{"compound": "fluorinated (110) surface of rutile SnO2 bearing 4.7 terminal and 4.7 bridging F atoms per nm², following uptake of 3.1 HF molecules per nm²", "system": "cell area 1.29 nm²", "method": "r²SCAN+rVV10", "remark": "a rebuilt layer, which a real surface needn't reach; sensitive to the slab's thickness", "change in the vacuum level from the unmodified surface, with potentials aligned deep in the slab [eV]": -0.07}
{"compound": "initially clean Ge(100)-p(2×2) with buckled dimers after adsorption of 1.6 HBr molecules per nm²", "system": "cell area 1.28 nm²", "method": "rev-vdW-DF2//r²SCAN+rVV10", "remark": "r2SCAN+rVV10 missed its lab check on level shifts", "change in the vacuum level from the unmodified surface, with potentials aligned deep in the slab [eV]": 0.45}
{"compound": "Si(111), with one H on each top Si atom, after adsorbing 1.7 HCl per nm²", "system": "1.15 nm² cell", "method": "RPBE//r²SCAN+rVV10", "remark": "a rebuilt layer, which a real surface needn't reach; r2SCAN+rVV10 missed its lab check on level shifts", "change in the vacuum level from the unmodified surface, with potentials aligned deep in the slab [eV]": 0.45}
{"compound": "initially bare β-Si3N4(10-10), after adsorbing 0.8 HCl per nm²", "system": "1.32 nm² cell", "method": "HSE06//r²SCAN+rVV10", "remark": "a rebuilt layer, which a real surface needn't reach", "change in the vacuum level from the unmodified surface, with potentials aligned deep in the slab [eV]": -0.15}
{"compound": "Br-substituted rutile TiO2(110) (initially bare, 2.6 O/nm² replaced, 2 Br per O)", "system": "cell area 1.15 nm²", "method": "rev-vdW-DF2//r²SCAN+rVV10", "remark": "a rebuilt layer, which a real surface needn't reach; sensitive to the slab's thickness", "change in the vacuum level from the unmodified surface, with potentials aligned deep in the slab [eV]": 0.64}
{"compound": "initially bare Si0.5Ge0.5(100), with buckled dimers (p(2×2)), after adsorbing 1.6 Br per nm²", "system": "cell area 1.23 nm²", "method": "rev-vdW-DF2//r²SCAN+rVV10", "remark": "one random arrangement of the alloy; r2SCAN+rVV10 missed its lab check on level shifts", "change in the vacuum level from the unmodified surface, with potentials aligned deep in the slab [eV]": 0.35}
{"compound": "hydroxylated β-Ga2O3(010), with 5.8 terminal OH and 5.8 bridging OH per nm², after replacing 11.6 OH per nm² by Br", "system": "1.37 nm² cell", "method": "RPBE//r²SCAN+rVV10", "remark": "a rebuilt layer, which a real surface needn't reach", "change in the vacuum level from the unmodified surface, with potentials aligned deep in the slab [eV]": 1.47}
{"compound": "hydroxylated h-La2O3(0001) (rearranged, surface OH) after OH → F substitution at 10.0 nm⁻²", "system": "cell area 1.20 nm²", "method": "RPBE//r²SCAN+rVV10", "remark": "a rebuilt layer, which a real surface needn't reach", "change in the vacuum level from the unmodified surface, with potentials aligned deep in the slab [eV]": 1.38}